Simulation summary

Compound; System; Functional; Remark; Result
the reaction Al(C2H5)Cl* → AlCl* + C2H5* on Al-terminated Ni2Al3(10-11); -; rev-vdW-DF2; the barrier may be too low, as DFT didn't follow the whole path; "Al-C bond length in the transition state (breaking bond) 2.56 Å; rigid-slab imaginary frequency at the first-order saddle point, given as a positive number 52 cm⁻¹; net QTAIM charge on the adsorbate in the transition state -0.86 e; ZPE(TS) − ZPE(reactant state) -0.03 eV"
Al–ligand bond scission in Al(CH3CH(CH2)CH3)Cl* yielding AlCl* and CH3CH(CH2)CH3* on the Al/Ru-terminated (110) surface of RuAl; -; rev-vdW-DF2; -; "Al-C bond length in the transition state (breaking bond) 3.19 Å; rigid-slab imaginary frequency at the first-order saddle point, given as a positive number 125 cm⁻¹; net QTAIM charge on the adsorbate in the transition state 0.48 e; ZPE(TS) − ZPE(reactant state) -0.02 eV"
reaction AlH(CH3)2Cl* + TiCl3* → Ti(CH3)Cl3* + AlH(CH3)Cl* on the Al-terminated Al3Ti(110) surface; -; rev-vdW-DF2; a lower path, on which other bonds change too, may exist; "Al-C bond length in the transition state (breaking bond) 2.53 Å; dTS(C-Ti), forming bond 3.61 Å; rigid-slab imaginary frequency at the first-order saddle point, given as a positive number 96 cm⁻¹; net QTAIM charge on the adsorbate in the transition state -2.43 e; ZPE(TS) − ZPE(reactant state) 0.02 eV"
the reaction Al(CH3CH(CH2)CH3)2(acac)* → Al(CH3CH(CH2)CH3)(acac)* + CH3CH(CH2)CH3* on Al/Cu-terminated η2-CuAl(001) (axes b < c < a); acac: acetylacetonate; rev-vdW-DF2; -; "Al-C bond length in the transition state (breaking bond) 2.30 Å; rigid-slab imaginary frequency at the first-order saddle point, given as a positive number 116 cm⁻¹; net QTAIM charge on the adsorbate in the transition state -1.76 e; ZPE(TS) − ZPE(reactant state) -0.03 eV"
reaction Al(iPr-amd)(C2H5)2* → Al(iPr-amd)(C2H5)* + C2H5* on Al/Cu-terminated θ-CuAl2(101); iPr-amd: N,N'-diisopropylacetamidinate; rev-vdW-DF2; -; "Al-C bond length in the transition state (breaking bond) 2.25 Å; rigid-slab imaginary frequency at the first-order saddle point, given as a positive number 411 cm⁻¹; net QTAIM charge on the adsorbate in the transition state -0.39 e; ZPE(TS) − ZPE(reactant state) -0.02 eV"
reaction AlCpI2* → AlI2* + (Cp)* on Al-terminated NiAl(100); -; rev-vdW-DF2; -; "Al-C bond length in the transition state (breaking bond) 2.94 Å; rigid-slab imaginary frequency at the first-order saddle point, given as a positive number 58 cm⁻¹; net QTAIM charge on the adsorbate in the transition state -2.72 e; ZPE(TS) − ZPE(reactant state) 0.01 eV"
the reaction Al(CH3CH(CH2)CH3)(N(CH3)2)* → Al(N(CH3)2)* + CH3CH(CH2)CH3* on Al-terminated D023-ZrAl3(110); -; rev-vdW-DF2; -; "Al-C bond length in the transition state (breaking bond) 2.42 Å; rigid-slab imaginary frequency at the first-order saddle point, given as a positive number 120 cm⁻¹; net QTAIM charge on the adsorbate in the transition state -0.91 e; ZPE(TS) − ZPE(reactant state) -0.05 eV"
decomposition of adsorbed Al(CH3)2 to adsorbed Al(CH3) and adsorbed CH3 on the Rh(100) surface; -; rev-vdW-DF2; the saddle is mainly another motion than the bond's breaking; "Al-C bond length in the transition state (breaking bond) 2.38 Å; rigid-slab imaginary frequency at the first-order saddle point, given as a positive number 60 cm⁻¹; net QTAIM charge on the adsorbate in the transition state 1.03 e; ZPE(TS) − ZPE(reactant state) 0.01 eV"